Computed values

Compound & Functional & Remark & Result \\
\hline
gas-phase reaction IrCp(C2H4)2 + NH3 → Ir(NH2)(C2H4)2 + CpH & r²SCAN-D4//PBE0-D3(BJ) & not checked against measurements; the saddle lies below the separated products; the barrier from the reactants' complex may be much higher & activation enthalpy at 298 K (one step, from separated reactants) 120.3 kJ/mol \\
exchange reaction SnCl4(g) + Al(C2H5)3(g) → Sn(C2H5)Cl3(g) + Al(C2H5)2Cl(g) & ωB97M-V//ωB97X-D3(BJ) & not checked against measurements & activation enthalpy at 298 K (from separated reactants, singlet path) -14.0 kJ/mol \\
the gas-phase reaction IrHF4 → IrF3 + HF & ωB97M-V//PBE0-D3(BJ) & not checked against measurements; spin-orbit coupling is treated only roughly; a ground state's spin is unsure & activation enthalpy at 298 K (one step) 63.8 kJ/mol; Gibbs energy of activation at 298 K and 1 bar (one step) 62 kJ/mol; Gibbs energy of activation at 500 K and 1 bar (one step) 61 kJ/mol; Gibbs energy of activation at 700 K and 1 bar (one step) 60 kJ/mol \\
gas-phase reaction Te(OiPr)2 → Te(OH)(OiPr) + propene & ωB97M-V//PBE0-D3(BJ) & not checked against measurements & activation enthalpy at 298 K (one step) 237.5 kJ/mol; Gibbs energy of activation at 298 K and 1 bar (one step) 234 kJ/mol; Gibbs energy of activation at 500 K and 1 bar (one step) 231 kJ/mol; Gibbs energy of activation at 700 K and 1 bar (one step) 229 kJ/mol \\
gas-phase reaction BiH2(NEt2) → BiH + HNEt2 & r²SCAN-D4//PBE0-D3(BJ) & not checked against measurements; the products need a change of spin & activation enthalpy at 298 K (one step) 118.4 kJ/mol \\
the gas-phase reaction TiEt(OMe)3 → TiH(OMe)3 + C2H4 & CCSD(T)//PBE0-D3(BJ) & not checked against measurements & activation enthalpy at 298 K (one step) 152.4 kJ/mol \\
gas-phase reaction CH3C(CH2)OH → CH2CCH2 + H2O & CCSD(T)//PBE0-D3(BJ) & the same calculation in ωB97M-V missed its lab check on main-group barriers & activation enthalpy at 298 K (one step) 335.7 kJ/mol \\
gas-phase reaction Ti(OMe)4 + H2O → Ti(OH)(OMe)3 + MeOH & ωB97M-V//PBE0-D3(BJ) & not checked against measurements; the saddle lies below the separated products; the barrier from the reactants' complex may be much higher & activation enthalpy at 298 K (one step, from separated reactants) 8.6 kJ/mol; Gibbs energy of activation at 298 K and 1 bar (one step, from separated reactants) 60 kJ/mol; Gibbs energy of activation at 500 K and 1 bar (one step, from separated reactants) 92 kJ/mol; Gibbs energy of activation at 700 K and 1 bar (one step, from separated reactants) 122 kJ/mol \\